Relaxed structures from a DFT study of Mg on Si's site next to P on C's site in SiC (P63mc)

They can include metastable forms and reference structures, such as a clean host or a free molecule. Learned potentials proposed many of the starting structures, and made any amorphous part.

A periodic cell (C79MgPSi79, net moment 1 μB), relaxed in HSE06:
160
Lattice="-6.1558 10.6622 0 7.6948 -2.6655 -10.0772 -12.3116 -5.3311 0" pbc="T T T"
Si -9.188 -0.023 -10.061
Si -0.049 5.294 -10.067
P -10.773 2.622 -8.317
C -6.182 -5.297 -8.199
C -3.049 -5.29 -8.197
C -7.694 -2.667 -8.191
C -4.619 -2.666 -8.195
C 1.511 -2.663 -8.189
C 4.557 -2.668 -8.196
C -1.536 -2.644 -8.189
C -9.201 -0.046 -8.178
C -6.149 -0.001 -8.19
C -3.077 -0.006 -8.189
C 0.001 0.007 -8.192
C 3.075 -0.001 -8.19
C -1.543 2.642 -8.19
C -7.635 2.667 -8.189
C -4.591 2.663 -8.19
C 1.54 2.667 -8.188
C -6.157 5.332 -8.19
C -3.087 5.327 -8.193
C -0.036 5.278 -8.184
Si -0.013 -3.553 -7.561
Si -6.168 -3.539 -7.561
Si -3.065 -3.526 -7.566
Si -4.615 -0.894 -7.565
Si -1.532 -0.878 -7.555
Si 1.532 -0.885 -7.56
Si 4.612 -0.891 -7.56
Si -6.114 1.778 -7.558
Si -3.074 1.765 -7.557
Si 0.003 1.773 -7.556
Si 3.08 1.775 -7.561
Si -7.688 4.445 -7.554
Si -4.62 4.439 -7.56
Si -1.567 4.405 -7.558
Si 1.539 4.437 -7.551
Si -3.12 7.108 -7.566
Si -4.615 -6.036 -7.522
Si -7.672 -0.917 -7.549
Si -9.049 1.679 -7.486
Si -0.186 7.005 -7.491
C -7.688 -6.226 -5.67
C -9.232 -3.553 -5.669
C -6.159 -3.554 -5.664
C -3.082 -3.551 -5.671
C -10.773 -0.878 -5.665
C -7.69 -0.895 -5.658
C -4.623 -0.894 -5.674
C -1.535 -0.883 -5.658
C 1.535 -0.885 -5.661
C -6.145 1.775 -5.661
C -3.077 1.773 -5.666
C 0.002 1.777 -5.659
C -7.695 4.441 -5.658
C -4.619 4.441 -5.664
C -1.547 4.44 -5.671
C -6.162 7.108 -5.667
C -3.085 7.106 -5.671
C -12.343 1.759 -5.629
C -9.201 1.762 -5.625
C -10.771 4.463 -5.649
Si -1.547 -2.665 -5.055
Si -3.089 -0.006 -5.052
Si 3.087 -0.003 -5.054
Si -10.772 2.662 -5.063
Si 1.542 2.675 -5.05
Si -4.618 7.996 -5.056
Si -6.162 -5.326 -5.03
Si -7.696 -2.67 -5.033
Si -4.621 -2.666 -5.042
Si -9.227 -0.013 -5.019
Si -6.154 -0.003 -5.037
Si 0.001 0.005 -5.016
Si -7.674 2.669 -5.019
Si -4.611 2.664 -5.035
Si -1.542 2.669 -5.049
Si -9.226 5.339 -5.031
Si -6.155 5.332 -5.04
Si -3.083 5.33 -5.042
Si -0.01 5.316 -5.022
Si -1.556 7.998 -5.024
C -9.207 -5.339 -3.181
C -4.622 -2.668 -3.153
C -10.768 -2.639 -3.18
C -6.165 0 -3.152
C -3.107 -0.01 -3.181
C -10.773 2.664 -3.167
C -1.543 2.689 -3.18
C -3.078 5.336 -3.156
C -7.714 7.985 -3.172
C -4.603 7.99 -3.173
C -7.697 -2.667 -3.146
C -12.315 -0.003 -3.143
C -9.233 0.002 -3.143
C 0 0.013 -3.095
C -13.854 2.667 -3.143
C -7.687 2.671 -3.14
C -4.616 2.667 -3.147
C -12.306 5.331 -3.148
C -9.232 5.329 -3.149
C -6.154 5.334 -3.15
Si -6.159 8.837 -2.586
Si -10.691 -4.396 -2.539
Si -7.684 -4.444 -2.511
Si -12.312 -1.782 -2.524
Si -9.231 -1.769 -2.509
Si -6.16 -1.776 -2.518
Si -3.087 -1.774 -2.529
Si -13.852 0.889 -2.517
Si -10.775 0.889 -2.522
Si -7.697 0.893 -2.515
Si -4.631 0.888 -2.515
Si -1.621 0.932 -2.54
Si -15.387 3.562 -2.523
Si -12.308 3.554 -2.522
Si -9.236 3.551 -2.524
Si -6.151 3.558 -2.512
Si -3.079 3.562 -2.517
Si -10.769 6.219 -2.519
Si -7.697 6.212 -2.521
Si -4.612 6.219 -2.524
C -10.538 -4.316 -0.728
C -1.771 1.011 -0.729
C -6.158 8.58 -0.716
C -12.311 -1.782 -0.631
C -6.158 -1.772 -0.625
C -9.211 -1.73 -0.62
Mg 0.003 0.041 -0.574
C -13.849 0.893 -0.625
C -10.78 0.891 -0.628
C -7.707 0.907 -0.626
C -4.674 0.888 -0.623
C -9.24 3.545 -0.629
C -15.382 3.564 -0.627
C -12.304 3.555 -0.627
C -6.158 3.563 -0.622
C -3.098 3.592 -0.626
C -13.794 6.217 -0.62
C -10.755 6.221 -0.626
C -7.708 6.19 -0.627
C -4.609 6.211 -0.629
C -9.242 8.89 -0.631
Si -10.74 -2.653 -0.026
Si -7.693 -2.663 -0.006
Si -15.385 0.006 -0.001
Si -12.313 -0.007 -0.009
Si -9.232 0.023 -0.003
Si -6.185 0.005 -0.003
Si -3.114 0.024 -0.025
Si -13.843 2.669 -0.004
Si -10.775 2.659 -0.002
Si -7.695 2.673 -0.004
Si -4.621 2.667 -0.007
Si -1.566 2.673 -0.028
Si -12.284 5.332 -0.003
Si -9.241 5.313 -0.001
Si -6.154 5.332 0
Si -15.354 5.359 -0.02
Si -10.779 7.999 -0.006

A periodic cell (C79MgPSi79, charge -1), relaxed in HSE06:
160
Lattice="-6.1558 10.6622 0 7.6948 -2.6655 -10.0772 -12.3116 -5.3311 0" pbc="T T T"
P -3.077 5.331 -8.283
C -6.151 -5.307 -8.188
C -3.104 -5.329 -8.19
C -7.695 -2.671 -8.188
C -4.614 -2.659 -8.192
C -1.541 -2.667 -8.19
C 1.514 -2.625 -8.193
C 4.647 -2.618 -8.19
C -9.209 -0.002 -8.189
C -6.16 -0.024 -8.19
C -3.076 0.002 -8.189
C 0 0 -8.19
C 3.075 0.002 -8.193
C -4.646 2.617 -8.197
C -1.514 2.626 -8.192
C -10.773 2.666 -8.188
C -7.702 2.661 -8.194
C 1.543 2.666 -8.19
C -6.213 5.33 -8.197
C 0.058 5.334 -8.188
Si -4.628 -6.218 -7.559
Si -3.083 -3.551 -7.559
Si -0.001 -3.556 -7.56
Si -6.148 -3.542 -7.554
Si -7.689 -0.899 -7.556
Si -4.611 -0.89 -7.558
Si -1.538 -0.888 -7.563
Si 1.523 -0.869 -7.559
Si 4.631 -0.858 -7.564
Si -6.173 1.745 -7.567
Si -9.235 1.775 -7.561
Si -3.078 1.779 -7.559
Si 0.011 1.755 -7.559
Si 3.077 1.774 -7.564
Si -7.731 4.442 -7.568
Si 1.577 4.445 -7.559
Si 0.004 7.111 -7.552
Si -4.793 4.341 -7.498
Si -1.364 4.347 -7.492
Si -3.076 7.306 -7.494
C -7.698 -6.214 -5.671
C -9.239 -3.558 -5.673
C -3.08 -3.552 -5.664
C -6.152 -3.548 -5.66
C -10.762 -0.889 -5.66
C -7.694 -0.892 -5.666
C -4.614 -0.889 -5.663
C -1.538 -0.888 -5.669
C 1.534 -0.885 -5.661
C -12.312 1.777 -5.655
C -9.235 1.775 -5.664
C -6.161 1.774 -5.675
C -3.078 1.788 -5.666
C 0.002 1.773 -5.661
C -10.778 4.442 -5.667
C -7.7 4.439 -5.675
C -6.148 7.103 -5.667
C -4.648 4.424 -5.629
C -1.505 4.428 -5.624
C -3.076 7.143 -5.626
Si -1.532 -2.67 -5.051
Si -9.232 5.329 -5.05
Si -3.078 5.331 -5.064
Si -6.163 -5.33 -5.048
Si -7.702 -2.672 -5.049
Si -4.614 -2.663 -5.009
Si -12.292 0.003 -5.018
Si -9.226 -0.001 -5.034
Si -6.155 0.003 -5.049
Si -3.077 0.009 -5.05
Si -0.003 -0.002 -5.033
Si 3.074 0.001 -5.039
Si -13.841 2.679 -5.02
Si -10.771 2.668 -5.035
Si -7.696 2.664 -5.042
Si -4.626 2.651 -5.023
Si -1.533 2.654 -5.02
Si 1.54 2.663 -5.038
Si -6.173 5.331 -5.023
Si -4.625 8.007 -5.02
C -9.239 -5.334 -3.152
C -10.78 -2.667 -3.152
C -7.719 -2.677 -3.18
C -6.157 0.019 -3.18
C -3.074 0.024 -3.179
C -7.693 2.666 -3.156
C -12.331 5.318 -3.178
C -9.217 5.321 -3.18
C -3.078 5.329 -3.165
C -7.673 7.989 -3.18
C -4.616 -2.664 -3.109
C -12.303 0.005 -3.138
C -9.231 0 -3.146
C -0.004 -0.001 -3.145
C -13.847 2.664 -3.142
C -10.769 2.669 -3.147
C -4.619 2.661 -3.143
C -1.538 2.666 -3.141
C -6.159 5.332 -3.142
C -4.616 7.998 -3.141
Si -10.776 -4.443 -2.517
Si -7.696 -4.443 -2.527
Si -12.313 -1.774 -2.515
Si -9.241 -1.78 -2.514
Si -6.218 -1.745 -2.536
Si -3.015 -1.74 -2.535
Si -13.853 0.885 -2.52
Si -10.765 0.894 -2.51
Si -7.691 0.893 -2.514
Si -4.617 0.881 -2.522
Si -1.54 0.893 -2.507
Si -15.386 3.553 -2.515
Si -12.312 3.552 -2.509
Si -9.226 3.556 -2.515
Si -6.158 3.553 -2.516
Si -3.081 3.553 -2.521
Si -10.774 6.151 -2.535
Si -7.7 6.224 -2.522
Si -4.616 6.218 -2.52
Si -6.152 8.883 -2.507
C -6.378 -1.656 -0.727
C -2.85 -1.646 -0.726
C -10.777 5.968 -0.727
C -10.774 -4.441 -0.624
C -12.321 -1.761 -0.625
C -9.286 -1.782 -0.623
C -13.861 0.872 -0.627
C -10.772 0.893 -0.62
C -7.706 0.92 -0.622
C -4.616 0.884 -0.629
C -1.517 0.936 -0.617
C -12.335 3.512 -0.62
C -9.21 3.531 -0.623
C -15.374 3.551 -0.624
C -6.154 3.556 -0.624
C -3.086 3.554 -0.626
C -13.853 6.218 -0.633
C -7.695 6.224 -0.629
C -4.612 6.218 -0.625
C -6.104 8.881 -0.617
Mg -10.769 8 -0.525
Si -10.797 -2.663 -0.003
Si -13.848 -2.643 -0.002
Si -7.718 -2.648 -0.03
Si -12.31 0.007 -0.005
Si -9.233 -0.001 -0.008
Si -6.18 -0.002 -0.027
Si -3.048 0.008 -0.024
Si 0.001 0 -0.005
Si -13.853 2.643 -0.003
Si -16.904 2.666 -0.003
Si -10.768 2.67 -0.006
Si -7.695 2.666 -0.004
Si -4.621 2.657 -0.009
Si -15.385 5.332 -0.009
Si -12.306 5.304 -0.029
Si -9.245 5.313 -0.026
Si -6.16 5.335 -0.008
Si -3.083 5.322 -0.002
Si -7.671 8.019 -0.023
